First-principles data

* orthorhombic ZrMo2O8: AMSET (on r²SCAN's bands) electron mobility (μe) in the PD 15.0 cm² V⁻¹ s⁻¹, hole mobility in the photodiode 2.1 cm² V⁻¹ s⁻¹